Simulation summary

Formula & Space group & Case & Theory & Remark & Result \\
\hline
γ-Ni2SiO4 & - & point defect Sn_{Ni}, 1 out of 8 & HISS & - & calculated gap between filled and empty levels 2.171 eV; net spin moment of the cell 14 μB; largest spin moment on one atom 1.780 μB \\
ZrSn3S7Se & Pm & - & HSE06+D3 & - & calculated smallest direct gap 1.621 eV \\
Ba2LaAu & P4mm & (1 1 0) surface, 11.1 Å thick layer & WC & - & work function 1.1 eV \\
CsScS2 & P63/mmc & - & HSE & - & calculated widest gap near the Fermi level 2.693 eV; calculated gap between filled and empty levels 2.693 eV \\
Sn4S3Se2Te3 & P3m1 & point defect V_{S}⁰ (site 1 of 3), periodic cell with 36 atoms & r2SCAN+D3(BJ) & doubtful: a reported test of magnetic order or of stability may not show what is said of it & mean outward shift of the defect site's first shell of neighbours -0.411 Å; largest shift of a host atom 1.206 Å \\
Hf3ScGe4Sb4 & I4mm & - & TM & doubtful & density of states within about 0.4 eV of the Fermi level 0.395 states/eV per atom \\
In5GaTeSe5 & Cm & - & PET-MAD-S 1.6+D3(BJ) (machine-learned potential) & - & shear modulus (Hill average) 14.59 GPa; Young's modulus (Hill average) 37.12 GPa; Poisson's ratio (Hill average) 0.272 \\
CoPTe & P213 & - & GGA-PBEsol & - & lowest optical phonon at the zone centre (negative if imaginary) 116.7 cm⁻¹; birefringence (extraordinary less ordinary index) 0.000 \\
In6AlGaSe6S2 & P1 & - & HSE06+D3 & - & energy of mixing from In3GaSe3S and In3AlSe3S in the Cm structure -0.289 meV/atom \\
LaPd4Ag2 & I4/mmm & Cu substituting for Ag, 1 in 8 & r2SCAN+D3(BJ)-ATM & - & substitution energy 0.1 eV \\
Ca2Pt3AuGe4 & P-4m2 & point defect B_{i}⁰, 30-atom host supercell, chemical potentials taken from the elemental phases & r²SCAN & - & formation energy 2.3 eV \\
Fe5Co4Ni & P4/m & point defect Ni_{Co}⁰, 30-atom host supercell, chemical potentials taken from the elemental phases & GGA-PBEsol & - & formation energy 0.3 eV \\
TaNb2Ge2 & P4/mbm & (1 0 0) surface, 6.8 Å thick layer & GGA-PBEsol & - & surface energy 2.4 J/m2 \\
NbRh & P4/mmm & (1 0 1) surface, 9.1 Å thick layer & WC & - & density of states within about 0.2 eV of the Fermi level 0.988 states/eV per atom \\
cubic ReO3 & Pm-3m & point defect N_{O}, dopant: N, 8.33% & DFT-LDA & - & density of states within about 0.4 eV of the Fermi level 0.192 states/eV per atom \\
CuAu-type NiPt & - & - & GGA-PBEsol & - & lattice constant a 2.684 Å; lattice constant c 3.566 Å \\